Computed values

hydrogen-free silicon oxycarbide glass with 9 atomic percent carbon (simulated as Si42C10O64), reaction Si-C + CH3OH → Si-OCH3 + H-C of one molecule with one Si-C bond, at one 1.94 Å bond picked for a low transition state, with the attacked Si bonded to 3 O and 1 C, and the leaving C to 4 Si at angles of 106°, 110° and 114° to the bond, in the product; r2SCAN+rVV10 (remark: the glass is a bond-switching model); distance from the attacked Si to the leaving C 3.21 Å; distance from the attacked Si to the molecule's O 1.64 Å; distance from the molecule's O to the transferred H 2.30 Å; distance from the leaving C to the transferred H 1.08 Å
amorphous organosilicate dielectric (SiCOH) averaging 0.33 methyl groups per silicon atom (simulated as Si30C10O55H30), reaction Si-CH3 + H2S → Si-SH + CH4 of one molecule with one Si-CH3 bond, at one 1.84 Å bond picked for a low product, with the attacked Si bonded to 3 O and 1 C, and the leaving C to 3 H and 1 Si at angles of 110°, 111° and 112° to the bond, with the molecule beside it, before it reacts; r2SCAN+rVV10 (remark: the glass is a bond-switching model); distance from the attacked Si to the leaving C 1.84 Å; distance from the attacked Si to the molecule's S 6.24 Å; distance from the molecule's S to the transferred H 1.34 Å; distance from the leaving C to the transferred H 4.73 Å